cubic yttrium sesquioxide, vacancy on the Y sublattice complexed with an Al atom occupying an Y lattice site, charge -3, C1 symmetry
functional: RPBE at r²SCAN's lattice
mean Al–O distance (defect Al to 2 O neighbours): 1.809 Å